DFT results

Task: estimate the r²SCAN+rVV10//rev-vdW-DF2 result for atomic O adsorbed on Mo(110) precovered with 1.1 PhEt per nm² (1.75 nm² cell, PhEt: ethylbenzene) (remark: the same calculation in rev-vdW-DF2 missed its lab check on clean surfaces; the clean surface's cell may differ in width).
Answer: change in adsorption energy relative to the clean surface (positive = weaker binding) -0.04 eV

Q: What does RPBE//rev-vdW-DF2 give for N2H4 adsorbed on Ru(0001) precovered with 2.5 acac per nm² (1.59 nm² cell, acac: acetylacetonate) (remark: the same calculation in rev-vdW-DF2 missed its lab check on clean surfaces; the clean surface's cell may differ in width)?
A: The change in adsorption energy relative to the clean surface (positive = weaker binding) is -0.16 eV.

Q: What does rev-vdW-DF2 give for AlH(CH3) adsorbed on Al-terminated θ-CuAl2(001) precovered with 2.2 acac per nm² (1.83 nm² cell, acac: acetylacetonate) (remark: this method missed its lab check on clean surfaces; the surface itself rearranges; the layer has a lower arrangement that the search missed; the clean surface's cell may differ in width)?
A: The change in adsorption energy relative to the clean surface (positive = weaker binding) is -0.27 eV.

Task: estimate the r²SCAN+rVV10//rev-vdW-DF2 result for Ta(CH3O)5* on Al-terminated Al3Ta(110) precovered by CH3* at 7.5 nm⁻² (slab area 1.86 × 10⁻¹⁴ cm² per cell) (remark: the same calculation in rev-vdW-DF2 missed its lab check on clean surfaces; an adsorbed state may be short-lived; it binds differently on the clean surface).
Answer: change in adsorption energy relative to the clean surface (positive = weaker binding) 3.13 eV

Task: estimate the RPBE//rev-vdW-DF2 result for Ni(EtCp)2 adsorbed on Al/Ni-terminated NiAl(110) precovered with 12.2 Al per nm² (slab area 1.64 × 10⁻¹⁴ cm² per cell) (remark: the same calculation in rev-vdW-DF2 missed its lab check on clean surfaces; it binds differently on the clean surface).
Answer: change in adsorption energy relative to the clean surface (positive = weaker binding) -0.27 eV

Task: estimate the RPBE//rev-vdW-DF2 result for HCl adsorbed on Ir(111) precovered with 6.8 Cl per nm² (1.03 nm² cell) (remark: the same calculation in rev-vdW-DF2 missed its lab check on clean surfaces; an adsorbed state may be short-lived; it binds differently on the clean surface).
Answer: change in adsorption energy relative to the clean surface (positive = weaker binding) -0.18 eV

Task: estimate the RPBE//rev-vdW-DF2 result for RhCp(CO)2 adsorbed on Rh(111) precovered with 1.9 (Cp) per nm² (1.57 nm² cell) (remark: the same calculation in rev-vdW-DF2 missed its lab check on clean surfaces; it may split as it lands).
Answer: change in adsorption energy relative to the clean surface (positive = weaker binding) 0.48 eV

Task: estimate the r²SCAN+rVV10//rev-vdW-DF2 result for atomic C adsorbed on Al/Sc-terminated Al3Sc(111) precovered with 13.8 Al per nm² (slab area 1.16 × 10⁻¹⁴ cm² per cell) (remark: the same calculation in rev-vdW-DF2 missed its lab check on clean surfaces; an adsorbed atom has sunk below the surface).
Answer: change in adsorption energy relative to the clean surface (positive = weaker binding) -0.13 eV